{"formula": "Sr2PbHf3O9", "sg": "P4/mmm", "case": "at 4 GPa", "xc": "HSE06", "computed smallest valence-to-conduction band gap at the same k-point [eV]": 4.470}
{"formula": "CaPbTi2O6", "sg": "P4mm", "xc": "PBE", "directionally averaged hole effective mass (harmonic mean) [m_0]": 0.538}
{"formula": "Si2CGe", "sg": "P3m1", "xc": "WC", "electronic DOS in a window of about ±0.2 eV centered on the Fermi energy [states/eV per atom]": 0.222, "avg. Fermi velocity vF [10⁵ m/s]": 4.906}
{"formula": "Fe3CoB4", "sg": "Pm", "case": "-2% uniaxial strain along [001]", "xc": "PBEsol", "magnetic moment [μB per atom]": 0.39}
{"formula": "BaHf2O5", "sg": "C2/m", "xc": "PBEsol", "average distance from the Hf site to its first coordination shell [Å]": 2.084}
{"formula": "Tl3As5O9", "sg": "P31m", "xc": "PBE", "density [g/cm³]": 4.961, "mean nearest-neighbor separation [Å]": 1.923, "a [Å]": 8.680, "lattice parameter c [Å]": 5.806, "mean distance between the thallium site and the 7 closest atoms [Å]": 3.120}
{"formula": "MgCu2TiO4", "sg": "C2/m", "case": "+2% biaxial strain in the (100) plane", "xc": "PBE", "longest O–neighbour distance in the first coordination sphere [Å]": 2.166, "(100) out-of-plane strain [%]": -0.843}
{"formula": "BaMg4La", "sg": "F-43m", "xc": "PET-MAD-S 1.6 (machine-learned potential)", "V/N [A^3/atom]": 31.1}